DFT results

AlGa4Sr in #191 by HISS → calculated bandgap energy 0.0 eV